Calculated properties

formula	case	method	remark	result
aqueous exchange reaction with reactants H₃PO₄ + Ti(OH)₃(OTi(OH)₃) and products Ti(OH)₃(OP(O)(OH)₂) + Ti(OH)₄	in pure water, 1 M undissociated molecules, continuum solvation only	PBE0-D3(BJ)/SMD//B3LYP-D4	checked against only a few measurements	Gibbs energy of reaction at 25 °C 0.1 kJ/mol
formation of Si(OH)₃(ONH₂) and H₂O from NH₂OH and Si(OH)₄ in aqueous solution	in pure water, 1 M undissociated molecules, continuum solvation only	PBE0-D3(BJ)/SMD//B3LYP-D4	checked against only a few measurements	Gibbs energy of reaction at 25 °C 15.6 kJ/mol
formation of NH₂Br and InBrCl₂(H₂O) from Br₂ and InCl₂(NH₂)(H₂O) in aqueous solution	in pure water, 1 M undissociated molecules, continuum solvation only	DLPNO-CCSD(T)/CBS//B3LYP-D4 plus ωB97M-V/SMD solvation	checked against only a few measurements	Gibbs energy of reaction at 25 °C -2.0 kJ/mol
the aqueous reaction H2O + Sn(OH)2(CH3)(OSn(OH)3) → Sn(OH)3(CH3) + Sn(OH)4	undissociated molecules at 1 mol/L in pure water, no explicit solvent	PBE0-D3(BJ)/SMD//B3LYP-D4	checked against only a few measurements	Gibbs energy of reaction at 25 °C -5.4 kJ/mol
formation of H₂O and S(GeH₃)(OGeH₂OH) from H₂O₂ and S(GeH₃)(GeH₂OH) in aqueous solution	in pure water, 1 M undissociated molecules, continuum solvation only	DLPNO-CCSD(T)/CBS//B3LYP-D4 plus ωB97M-V/SMD solvation	checked against only a few measurements	Gibbs energy of reaction at 25 °C -179.4 kJ/mol
the aqueous reaction Si(OH)(CH3)(SiH3)2 + H2O → Si(OH)2(CH3)(SiH3) + SiH4	undissociated molecules at 1 mol/L in pure water, no explicit solvent	LC-ωPBE-D3(BJ)/SMD//B3LYP-D4	checked against only a few measurements	Gibbs energy of reaction at 25 °C -102.3 kJ/mol
formation of Si(CH₃)(ONH₂)(OSiH₃)₂ and SiH₃(OH) from Si(CH₃)(OSiH₃)₃ and NH₂OH in aqueous solution	in pure water, 1 M undissociated molecules, continuum solvation only	PBE0-D3(BJ)/SMD//B3LYP-D4	checked against only a few measurements	Gibbs energy of reaction at 25 °C 19.7 kJ/mol
aqueous-phase reaction of Ge(OH)₃(OGe(OH)₃) with H₂O to give two molecules of Ge(OH)₄	in pure water, 1 M undissociated molecules, continuum solvation only	DLPNO-CCSD(T)/CBS//B3LYP-D4 plus ωB97M-V/SMD solvation	checked against only a few measurements	Gibbs energy of reaction at 25 °C -6.5 kJ/mol
aqueous reaction H2O2 + H8Si4 (SMILES [SiH2]1[SiH2][SiH2][SiH2]1) → H2O + H8OSi4 (SMILES O1[SiH2][SiH2][SiH2][SiH2]1)	in pure water, 1 M undissociated molecules, continuum solvation only	DLPNO-CCSD(T)/CBS//B3LYP-D4 plus ωB97M-V/SMD solvation	checked against only a few measurements	Gibbs energy of reaction at 25 °C -527.1 kJ/mol
the aqueous reaction HF + SiH3(GeH3) → GeH3F + SiH4	undissociated molecules at 1 mol/L in pure water, no explicit solvent	ωB97M-V/C-PCM//B3LYP-D4	checked against only a few measurements	Gibbs energy of reaction at 25 °C -38.1 kJ/mol
process H₂O₂ + Nb(O)(OH)₂(ONb(O)(OH)₂) → Nb(O)(OH)₃ + Nb(O)(OH)₂(OOH) in the aqueous phase	in pure water, 1 M undissociated molecules, continuum solvation only	PBE0-D3(BJ)/SMD//B3LYP-D4	checked against only a few measurements	Gibbs energy of reaction at 25 °C 19.6 kJ/mol
process HF + Zr(OH)₃(OZr(OH)₃) → ZrF(OH)₃ + Zr(OH)₄ in the aqueous phase	in pure water, 1 M undissociated molecules, continuum solvation only	ωB97M-V/C-PCM//B3LYP-D4	checked against only a few measurements	Gibbs energy of reaction at 25 °C -50.4 kJ/mol
aqueous reaction NH3 + Al(OH)2(NHAl(OH)2(H2O))(H2O) → Al(OH)2(NH2)(H2O) + Al(OH)2(NH2)(H2O)	in pure water, 1 M undissociated molecules, continuum solvation only	ωB97M-V/C-PCM//B3LYP-D4	checked against only a few measurements	Gibbs energy of reaction at 25 °C -54.9 kJ/mol
formation of H₂O and In(OH)₂(OSbH₂)(H₂O) from H₂O₂ and In(OH)₂(SbH₂)(H₂O) in aqueous solution	in pure water, 1 M undissociated molecules, continuum solvation only	LC-ωPBE-D3(BJ)/SMD//B3LYP-D4	checked against only a few measurements	Gibbs energy of reaction at 25 °C -292.6 kJ/mol
formation of Ge(OH)₄ and SiH₄ from H₂O and Ge(OH)₃(SiH₃) in aqueous solution	in pure water, 1 M undissociated molecules, continuum solvation only	ωB97M-V/C-PCM//B3LYP-D4	checked against only a few measurements	Gibbs energy of reaction at 25 °C -35.8 kJ/mol
the aqueous reaction HCl + GeH2(OH)(GeH3) → H2O + GeH2Cl(GeH3)	undissociated molecules at 1 mol/L in pure water, no explicit solvent	LC-ωPBE-D3(BJ)/SMD//B3LYP-D4	checked against only a few measurements	Gibbs energy of reaction at 25 °C -51.6 kJ/mol
formation of SiF(OH)₃ and SnH₄ from HF and Si(OH)₃(SnH₃) in aqueous solution	in pure water, 1 M undissociated molecules, continuum solvation only	ωB97M-V/C-PCM//B3LYP-D4	checked against only a few measurements	Gibbs energy of reaction at 25 °C -143.4 kJ/mol
process HF + Ta(O)(OH)₂(OTa(O)(OH)₂) → Ta(O)F(OH)₂ + Ta(O)(OH)₃ in the aqueous phase	in pure water, 1 M undissociated molecules, continuum solvation only	r²SCAN-D4/SMD//B3LYP-D4	checked against only a few measurements; the continuum hydrates HF too weakly	Gibbs energy of reaction at 25 °C -29.8 kJ/mol
the aqueous reaction CH3C(O)OOH + H16OSi10 (SMILES O[Si]12[SiH2][SiH]3[SiH2][SiH]([SiH2][SiH]([SiH2]3)[SiH2]1)[SiH2]2) → CH3COOH + H16O2Si10 (SMILES O[Si]12O[SiH2][SiH]3[SiH2][SiH]([SiH2][SiH]([SiH2]3)[SiH2]1)[SiH2]2)	undissociated molecules at 1 mol/L in pure water, no explicit solvent	ωB97M-V/SMD//B3LYP-D4	checked against only a few measurements	Gibbs energy of reaction at 25 °C -502.6 kJ/mol; electronic energy of reaction -508.4 kJ/mol
formation of CH₃COOH and SiH₂(GeH₃)(OGeH₃) from CH₃C(O)OOH and SiH₂(GeH₃)₂ in aqueous solution	in pure water, 1 M undissociated molecules, continuum solvation only	DLPNO-CCSD(T)/CBS//B3LYP-D4 plus ωB97M-V/SMD solvation	checked against only a few measurements	Gibbs energy of reaction at 25 °C -425.1 kJ/mol
formation of H₂O and GeH(GeH₃)₂(OSiH₃) from H₂O₂ and GeH(GeH₃)₂(SiH₃) in aqueous solution	in pure water, 1 M undissociated molecules, continuum solvation only	ωB97M-V/C-PCM//B3LYP-D4	checked against only a few measurements	Gibbs energy of reaction at 25 °C -411.1 kJ/mol
process NH₂OH + Si(NH₂)₃(N(SiH₃)₂) → Si(NH₂)₃(ONH₂) + SiH₃(NHSiH₃) in the aqueous phase	in pure water, 1 M undissociated molecules, continuum solvation only	DLPNO-CCSD(T)/CBS//B3LYP-D4 plus ωB97M-V/SMD solvation	checked against only a few measurements	Gibbs energy of reaction at 25 °C -27.6 kJ/mol
formation of GaF₂Cl(H₂O) and Ga(OH)₃(H₂O) from HCl and Ga(OH)₂(OGaF₂(H₂O))(H₂O) in aqueous solution	in pure water, 1 M undissociated molecules, continuum solvation only	ωB97M-V/C-PCM//B3LYP-D4	checked against only a few measurements	Gibbs energy of reaction at 25 °C -10.8 kJ/mol
the aqueous reaction CH3COOH + Si(OH)3(OAl(OH)2(H2O)) → Al(OH)2(OC(O)(CH3))(H2O) + Si(OH)4	undissociated molecules at 1 mol/L in pure water, no explicit solvent	ωB97M-V/C-PCM//B3LYP-D4	checked against only a few measurements	Gibbs energy of reaction at 25 °C 8.4 kJ/mol